the fourth transition state in the aqueous cleavage of the Si-O bond of Si(OH)3-OSiH3 (a cluster model of SiO2) by water (3 further explicit waters, in pure water, associative path; at this point: Si-O breaks) was studied in B3LYP-D4/C-PCM, where its Si–O(leaving group) distance equals 2.267 angstrom and its modulus of the imaginary frequency ωi equals 163 cm-1.